Calculated properties

Crystal, Symmetry, Functional, Relative energy vs. P4/mbm ordering [meV per atom]
tetragonal WReO6, P4/mmm, MACE-MPA-0 (machine-learned potential), 5.162